Cs2SnTe4 [Pnma] by r²SCAN+rVV10 => energy of formation -0.78 eV/atom
tetragonal HfCuGe [I4/mmm, No. 139] by r²SCAN => energy of formation -0.55 eV/atom
tetragonal La₂MgAlN [P4/mmm, No. 123] by r²SCAN => energy of formation -0.74 eV/atom
rhombohedral Rb₆SnBr₈ [R-3, No. 148] by r²SCAN+rVV10 => energy of formation -1.75 eV/atom
rhombohedral NbSeF₉ [R3, No. 146] by r²SCAN+rVV10 => energy of formation -2.68 eV/atom
monoclinic PtAu₂Sn₈ [C2/m, No. 12] by r²SCAN => energy of formation -0.11 eV/atom
orthorhombic FrNiAlF₆ [Imma, No. 74] by r²SCAN+U => energy of formation -3.23 eV/atom
tetragonal Ca₃AsBr₂Cl [P4/mmm, No. 123] by r²SCAN+rVV10 => energy of formation -2.15 eV/atom
Rb5Br4Cl [I4/mmm] by r²SCAN+rVV10 => energy of formation -2.04 eV/atom
tetragonal LiPd₆Bi [P4/mmm, No. 123] by r²SCAN => energy of formation -0.26 eV/atom
rhombohedral K₃Bi₃USe₈ [R-3m, No. 166] by r²SCAN+rVV10 => energy of formation -1.04 eV/atom
orthorhombic Li₄P₃ [Pnma, No. 62] by r²SCAN => energy of formation -0.66 eV/atom
orthorhombic Gd₃Pd₆Sb₅ [Pmmn, No. 59] by r²SCAN => energy of formation -0.89 eV/atom
trigonal SrMg₂Ag₂In [P-3m1, No. 164] by r²SCAN => energy of formation -0.21 eV/atom
monoclinic Ca₃PI₃ [P2₁/m, No. 11] by r²SCAN+rVV10 => energy of formation -1.75 eV/atom
monoclinic Na₃YNp₂S₆ [C2/m, No. 12] by r²SCAN => energy of formation -2.00 eV/atom
tetragonal Sr₂Pd₂Pt₂P₃ [I-4m2, No. 119] by r²SCAN => energy of formation -1.04 eV/atom
NiIrGaAl [P4mm] by r²SCAN => energy of formation -0.62 eV/atom
orthorhombic BaLa₄Sb₅ [Immm, No. 71] by r²SCAN+rVV10 => energy of formation -1.39 eV/atom
monoclinic Cs₃LiPu₂Se₆ [C2/m, No. 12] by r²SCAN+rVV10 => energy of formation -1.55 eV/atom
monoclinic BaTiSi₂O₇ [C2, No. 5] by r²SCAN => energy of formation -3.10 eV/atom
cubic ScMgAuIn [F-43m, No. 216] by r²SCAN => energy of formation -0.57 eV/atom
Y5RuAg2 [Pbam] by r²SCAN => energy of formation -0.28 eV/atom
tetragonal YIr₂Si₂ [I4/mmm, No. 139] by r²SCAN => energy of formation -1.18 eV/atom
monoclinic Sr₃PdIn [C2/m, No. 12] by r²SCAN => energy of formation -0.45 eV/atom
trigonal Cu₂FeF₉ [P-3m1, No. 164] by r²SCAN+U => energy of formation -1.97 eV/atom
tetragonal Ba₂Cu₃AuAs₄ [P-4m2, No. 115] by r²SCAN => energy of formation -0.60 eV/atom
triclinic CsKH₄ [P1, No. 1] by r²SCAN => energy of formation -0.14 eV/atom
YPt4Ga6 [P-6m2] by r²SCAN => energy of formation -0.81 eV/atom
tetragonal BaFeRhP₂ [I-4m2, No. 119] by r²SCAN => energy of formation -0.94 eV/atom
monoclinic La₂ZnSe₄ [P2₁/m, No. 11] by r²SCAN+rVV10 => energy of formation -1.83 eV/atom
orthorhombic Cs₂NpO₄(O₂) [Immm, No. 71] by r²SCAN => energy of formation -2.04 eV/atom